First-principles data

## O vacancy decorated with 2 H near the interface of amorphous SiO₂ on amorphous InGaZnO₄ (model no. 2), depth in a-InGaZnO₄ = 1.3 Å, relative to interface 2
TASK results
remark: one site in one model; the passivant doesn't stay bonded at the defect; an unsure charge correction; the same calculation in HSE06 missed its lab check
transition level above valence band of amorphous InGaZnO4 (+4/+2): 1.41 eV